DFT results

When francium potassium fluoride (FrK3F4) in #65 is calculated with HISS+SOC, the incompressibility is 29 GPa.
We ran PET-MAD-S 1.6 (machine-learned potential) on LiCuSi4P6 in #8 and found that its incompressibility is 78 GPa.